{"compound": "InBi", "space_group": "P4/nmm", "system": "-1.2% uniaxial strain along [001]", "method": "PBEsol+SOC", "remark": "doubtful", "density of states within about 0.2 eV of the Fermi energy [states/eV per atom]": 0.203}
{"compound": "GaAuSb", "space_group": "P4/nmm", "method": "LDA", "heat of formation [eV per atom]": 0.1}
{"compound": "ordered Mg0.5Zn0.5O", "space_group": "P3m1", "system": "50% unlike-species pairs, P3m1 ordering", "method": "GGA-PBE", "atomic volume [Å³ per atom]": 12}
{"compound": "ordered Ca0.5Sr0.5SnO3", "space_group": "Fm-3m", "method": "MACE-MPA-0+D3(BJ) (machine-learned potential)", "atomic volume [Å³ per atom]": 13}
{"compound": "ordered AlAs0.25Sb0.75", "space_group": "Cm", "system": "+1.5% equibiaxial strain in (010), other strain components zero", "method": "GGA-PBEsol", "mean NN distance [Å]": 2.596, "shortest bond length from Al to its first coordination sphere [Å]": 2.506, "longest center-to-vertex distance in the Al coordination polyhedron [Å]": 2.733}
{"compound": "CdI2-type hafnium diselenide", "system": "+3% (0001) biaxial strain", "method": "LDA", "remark": "without LO-TO splitting", "top zone-centre optical mode [cm-1]": 204}
{"compound": "ordered W0.25Mo0.75Te2", "space_group": "Imm2", "method": "optB88-vdW", "remark": "doubtful: it includes the strain energy of another functional's geometry", "heat of formation [eV per atom]": -0.1}
{"compound": "Nb4N5", "space_group": "I4/m", "system": "-4.5% (100) biaxial strain", "method": "GGA-PBE", "density of states within about 0.2 eV of the Fermi energy [states/eV per atom]": 0.239, "E(ε) − E(0) [meV/atom]": 105.7, "half-trace of the in-plane stress tensor (compression negative) [GPa]": -35.14}
{"compound": "CoNiGeSi", "space_group": "Pmc21", "system": "ε_[010] = -1.5%, uniaxial", "method": "GGA-PBEsol", "atomic volume [Å³ per atom]": 12}
{"compound": "PbSnO2", "system": "2D sheet", "method": "LDA", "conduction-band effective mass [m_0]": 1.08}
{"compound": "ordered ZnS0.5Se0.5", "space_group": "P3m1", "system": "+4.5% axial strain along [11-20] at fixed cross-section", "method": "GGA-PBE", "mean NN distance [Å]": 2.410, "shortest bond length from S to its first coordination sphere [Å]": 2.378, "longest center-to-vertex distance in the S coordination polyhedron [Å]": 2.449}
{"compound": "ordered Ba0.5Sr0.5TiO3", "space_group": "Fm-3m", "system": "+1% (001) biaxial strain", "method": "GGA-PBEsol", "E(ε) − E(0) [meV/atom]": 2.505, "half-trace of the in-plane stress tensor (compression negative) [GPa]": 3.515}
{"compound": "ordered Zr0.5Ti0.5Si", "space_group": "Cmmm", "method": "LAK", "heat of formation [eV per atom]": -0.4}
{"compound": "HgFeAl4O8", "space_group": "F-43m", "method": "GGA-PBEsol", "atomic volume [Å³ per atom]": 10}
{"compound": "InAlP2", "space_group": "R-3m", "method": "GGA-PBEsol", "heat of formation [eV per atom]": -0.2}
{"compound": "Co3Cu2", "space_group": "P-3m1", "system": "+1.2% uniaxial strain along [0001]", "method": "BLYP", "net magnetization [μ_B/atom]": 0.9}